[harmonic transition-state theory on optB88-vdW//rev-vdW-DF2] CH2NH(ads) → CHNH(ads) + H(ads) on RuAl(110) with mixed Al/Ru termination (remark: the same calculation in rev-vdW-DF2 missed its lab check on barriers): log10 of the forward rate constant in s⁻¹ at 200 °C = 13.0, log10 of the forward rate constant in s⁻¹ at 300 °C = 13.1, log10 of the forward rate constant in s⁻¹ at 400 °C = 13.1, log10 of the backward rate constant in site⁻¹ s⁻¹ at 300 °C and unit coverages = 7.8, log10 of the reaction probability per gas-surface collision at 300 °C = 0.0